Task: estimate the LAK result for Pb$_3$HgS$_3$Se (R3m).
Answer: calculated bandgap energy 0.93 eV

Q: What does TM give for Sn$_2$NiAuCu (P3m1)?
A: The calculated bandgap energy is 0.00 eV.

Q: What does HSE06 give for Al4Te3O3 (Cm)?
A: The calculated bandgap energy is 2.36 eV.

Task: estimate the PBEsol result for Al$_3$Cu$_2$ (P$\bar{3}$m1) (+2.4% strain along [1$\bar{1}$00], no Poisson relaxation).
Answer: calculated bandgap energy 0.00 eV

Task: estimate the PBE0 result for Zr3PtS6Se2 (P3m1).
Answer: calculated bandgap energy 1.72 eV

Q: What does HSE06+D3(BJ) give for SiF$_4$ (Fdd2)?
A: The calculated bandgap energy is 10.02 eV.

Q: What does HSE06+D3 give for C$_{20}$H$_{14}$S$_2$ (P2$_1$/c)?
A: The calculated bandgap energy is 1.85 eV.

Task: estimate the HSE06 result for InNi$_2$PdSb (P3m1) (under biaxial strain of +3% in the (0001) plane).
Answer: calculated bandgap energy 0.00 eV